First-principles data

r2SCAN predicts that La2Ag3Al [Cm] has an imaginary part of the dielectric constant due to interband transitions at 0.5 eV of 110, an imaginary part of the dielectric constant due to interband transitions at 0.75 eV of 65, an imaginary part of the dielectric constant due to interband transitions at 1 eV of 42, an imaginary part of the dielectric constant due to interband transitions at 1.25 eV of 28, an imaginary part of the dielectric constant due to interband transitions at 1.5 eV of 21 and an imaginary part of the dielectric constant due to interband transitions at 2 eV of 15.

r2SCAN gives Mg₈IrCu₂ [C2/m, no. 12] an imaginary part of the dielectric constant due to interband transitions at 3 eV of 9.0 and an imaginary part of the dielectric constant due to interband transitions at 5 eV of 2.9.

r2SCAN predicts that Rh2Si [Fm-3m] has an imaginary part of the dielectric constant due to interband transitions at 3 eV of 5.4 and an imaginary part of the dielectric constant due to interband transitions at 5 eV of 9.0.

r2SCAN+rVV10 predicts that GaSnS₃ [P2₁, no. 4] has an imaginary part of the dielectric constant due to interband transitions at 0.5 eV of 1.9, an imaginary part of the dielectric constant due to interband transitions at 0.75 eV of 7.9, an imaginary part of the dielectric constant due to interband transitions at 1 eV of 6.9, an imaginary part of the dielectric constant due to interband transitions at 1.25 eV of 2.2, an imaginary part of the dielectric constant due to interband transitions at 1.5 eV of 0.16 and an imaginary part of the dielectric constant due to interband transitions at 2 eV of 0.66.

r2SCAN predicts that LaZnGa₄ [Cmcm, no. 63] has an imaginary part of the dielectric constant due to interband transitions at 0.5 eV of 121, an imaginary part of the dielectric constant due to interband transitions at 0.75 eV of 80, an imaginary part of the dielectric constant due to interband transitions at 1 eV of 60, an imaginary part of the dielectric constant due to interband transitions at 1.25 eV of 48, an imaginary part of the dielectric constant due to interband transitions at 1.5 eV of 35 and an imaginary part of the dielectric constant due to interband transitions at 2 eV of 24.

r2SCAN predicts that V₅C₂ [C2/c, no. 15] has an imaginary part of the dielectric constant due to interband transitions at 3 eV of 20 and an imaginary part of the dielectric constant due to interband transitions at 5 eV of 11.

r2SCAN predicts that Ba₂AgZn₄Ge₃ [P4̄m2, no. 115] has an imaginary part of the dielectric constant due to interband transitions at 0.5 eV of 39, an imaginary part of the dielectric constant due to interband transitions at 0.75 eV of 22, an imaginary part of the dielectric constant due to interband transitions at 1 eV of 26, an imaginary part of the dielectric constant due to interband transitions at 1.25 eV of 21, an imaginary part of the dielectric constant due to interband transitions at 1.5 eV of 19 and an imaginary part of the dielectric constant due to interband transitions at 2 eV of 23.

r2SCAN predicts that VMo3Cr4 [Pmmm] has an imaginary part of the dielectric constant due to interband transitions at 0.5 eV of 16, an imaginary part of the dielectric constant due to interband transitions at 0.75 eV of 23, an imaginary part of the dielectric constant due to interband transitions at 1 eV of 28, an imaginary part of the dielectric constant due to interband transitions at 1.25 eV of 32, an imaginary part of the dielectric constant due to interband transitions at 1.5 eV of 36 and an imaginary part of the dielectric constant due to interband transitions at 2 eV of 36.